Computed values

Q: What does HSE06 hybrid DFT give for Ga substituting for Ge (site 3 of 3) in Ca5Ge3O (space group Fmmm) (1 in 12) (remark: doubtful: it includes the strain energy of another functional's geometry)?
A: The substitution energy is 0.22 eV.

Q: What does r2SCAN meta-GGA give for Sr₅Zn₆ (space group Cmmm, No. 65)?
A: The lattice constant a is 4.503 Å, the lattice constant b is 31.55 Å and the lattice constant c is 4.623 Å.

Q: What does r2SCAN meta-GGA give for an isolated sheet of Bi₂SSeI₂ (remark: doubtful)?
A: The ionization energy is 6.37 eV.

Task: estimate the DFT (PBEsol) result for Cs₂WOBr₂Cl₃ (space group Fmm2, No. 42).
Answer: energy of mixing from Cs2WOBr5 and Cs2WOCl5 in the I4mm structure 1.496 meV/atom